Calculated properties

We ran r²SCAN+rVV10 on a Cl atom (bonded to Mo, and to Ir of the surface; one of 2 alike) of intact adsorbed MoCl5 on (2×2) phase of fcc-site O on Ir(111) at 1/4 ML coverage (adsorbed at a surface density of 0.98 × 10¹⁴ per cm²) (remark: may be in another magnetic state; at best metastable, as a reacted form is lower; a bond of the surface opens) and found that its length of the Cl–Mo bond is 2.60 Å, its bond length between adsorbate Cl and surface Ir is 2.36 Å and its height along the surface normal, measured from the adsorbate-free slab's topmost heavy atom is 1.2 Å.
We ran r²SCAN+rVV10 on a Cl atom (bonded to Mo, and to La of the surface) of intact adsorbed MoO2Cl2 on unfunctionalized (0001) face of hexagonal La₂O₃ (adsorbed at a surface density of 0.83 × 10¹⁴ per cm²) and found that its length of the Cl–Mo bond is 2.45 Å, its bond length between adsorbate Cl and surface La is 2.98 Å and its height along the surface normal, measured from the adsorbate-free slab's topmost heavy atom is 2.3 Å.